r2SCAN run on LiMg2BeGa3Te8 in P-4 finished: average volume per atom = 31 A^3/atom
r2SCAN run on InN in P4₂/mnm finished: compression modulus = 130 GPa; vs measured: InN (wurtzite, P63mc): bulk modulus 139 GPa (X-ray)
r2SCAN run on Na₄Se₂S in P4₂/mcm finished: ρ_calc = 2.88 g/cm^3, energy of cohesion = 2.77 eV/atom
r2SCAN run on RuTaO4 in C2/m, no spin finished: ρ_calc = 8.58 g/cm^3, energy of cohesion = 6.39 eV/atom, density of states at the Fermi level = 0.534 per eV per atom
r2SCAN run on CsZr3Ta6N12 in P-31m finished: weighted surface energy of the Wulff shape = 0.46 J m⁻², largest {hkl} Wulff area fraction = 56 %, equilibrium morphology flatness = 2.31, particle elongation (Gibbs–Wulff construction) = 1, equilibrium crystal shape (ECS) sphericity Ψ = 0.76, formation energy of a 5 nm nanoparticle = -1.120 eV/atom
r2SCAN run on Mo₆ThS₈ in R-3 finished: net magnetic moment μ = 0.0 μB/atom
r2SCAN run on InBO₂ in R-3 finished: net magnetic moment μ = 0.0 μB/atom
HSE06 run on Na₂B₅C₂N₃ in C2 finished: computed VBM–CBM gap = 1.9 eV
r2SCAN run on Pa₂GeO₆ in P-1 finished: average volume per atom = 15 A^3/atom
r2SCAN+rVV10 run on VCd₂₈Li₃Se₃₂ in P-43m finished: ρ_calc = 5.38 g/cm^3, E_hull (compound itself excluded from the hull) = 33 meV/atom, energy of cohesion = 2.83 eV/atom
PBEsol run on Ac3Ni4Rh2B6C3 in I4/mmm finished: ρ_calc = 9.07 g/cm^3, E_hull (compound itself excluded from the hull) = 39 meV/atom, density of states at the Fermi level = 0.27 per eV per atom
r2SCAN run on Al₂Pd₂Mg in P4/mbm finished: ρ_calc = 6.15 g/cm^3, E_hull (compound itself excluded from the hull) = 36 meV/atom, energy of cohesion = 4.16 eV/atom, density of states at the Fermi level = 0.21 per eV per atom
r2SCAN run on Sr15PtTi16O48 in I4mm finished: ρ_calc = 5.23 g/cm^3, E_hull (compound itself excluded from the hull) = 19 meV/atom, energy of cohesion = 6.40 eV/atom
r2SCAN+U run on V₂O₅ in Pnnm finished: shear elastic modulus = 31 GPa, Young modulus = 77 GPa
r2SCAN run on Ti₃GaTl₉O₁₂ in P1 finished: shear elastic modulus = 13 GPa, Young modulus = 31 GPa
r2SCAN run on Ca₃LiSbO₆ in R-3c finished: shear elastic modulus = 56 GPa, Young modulus = 142 GPa
r2SCAN run on Sn₂Ir in Fm-3m finished: shear elastic modulus = 36 GPa, Young modulus = 99 GPa
r2SCAN+U run on Bi₂BaO₄ in C2/c, (10-1) facet finished: ionisation energy = 4.9 eV
r2SCAN run on HgPd₈K₃ in R3m, species: H2 O2 finished: exothermicity of the H₂ uptake reaction = 1.53 eV per molecule, first-step H₂ uptake by mass = 0.09 %, exothermicity of the O₂ uptake reaction = 6.31 eV per molecule, first-step O₂ uptake by mass = 0.8 %
r2SCAN+U run on Rb2CoWTe2O12 in C2/m finished: ΔEf = -1.6 eV/atom
r2SCAN run on MoGeSi in Cmcm finished: compression modulus = 197 GPa
r2SCAN run on TiCaTeO₆ in Pna2₁ finished: net magnetic moment μ = 0.0 μB/atom
HSE06 run on Mg2CoN2 in Cmme finished: computed VBM–CBM gap = 1.8 eV
r2SCAN run on CoMnNb in Imma, (103) facet finished: surface energy γ = 2.5 J m⁻²
r2SCAN run on Sc3HfB6 in Amm2 finished: ρ_calc = 5.58 g/cm^3, E_hull (compound itself excluded from the hull) = 75 meV/atom, energy of cohesion = 6.36 eV/atom, density of states at the Fermi level = 0.27 per eV per atom
HSE06 run on Zn6PtO8 in Fm-3m finished: net magnetic moment μ = 0.0 μB/atom
r2SCAN run on TcLiO₄ in Cmcm finished: ρ_calc = 3.58 g/cm^3, E_hull (compound itself excluded from the hull) = 6 meV/atom, energy of cohesion = 4.99 eV/atom
r2SCAN+rVV10 run on K2HgSe in Fm-3m finished: ρ_calc = 4.91 g/cm^3, energy of cohesion = 2.25 eV/atom
r2SCAN run on Mo₂Ti in Cmmm finished: average volume per atom = 16 A^3/atom
r2SCAN run on Ag15InSn7TcSe8S16 in P1 finished: ρ_calc = 5.14 g/cm^3, E_hull (compound itself excluded from the hull) = 77 meV/atom, energy of cohesion = 3.25 eV/atom
r2SCAN run on Hf₂K₂Se₅ in Cmc2₁, (010) facet (remark: perhaps lowered by a distortion) finished: surface energy γ = 0.4 J m⁻²
r2SCAN run on Ti4Co7Ge4 in P-43m finished: ΔEf = -0.5 eV/atom